DFT results

formula; method; remark; ETS − E_min, with min the local minimum just before the transition state [eV]; Ea,rev from the local minimum directly following the TS [eV]
CH₂C(CH)CH₂(a) → CH₂C(C)CH₂(a) + H(a) on the Ru(10-15) facet; non-spin-polarized r2SCAN+rVV10//rev-vdW-DF2; "the same calculation in rev-vdW-DF2 missed its lab check; these minima needn't be the lowest"; 0.023; 0.796
CH₃NC(CH₃)NC* + O* → CH₂NC(CH₃)NC* + OH* on Rh(111); non-spin-polarized r2SCAN+rVV10//rev-vdW-DF2; "the same calculation in rev-vdW-DF2 missed its lab check; these minima needn't be the lowest"; 1.318; 1.277
breakdown of CC(C)O already adsorbed on molybdenum (110) into CCO* and adsorbed C; non-spin-polarized r2SCAN+rVV10//rev-vdW-DF2 in VASP; "the same calculation in rev-vdW-DF2 missed its lab check; these minima needn't be the lowest"; 0.299; 1.213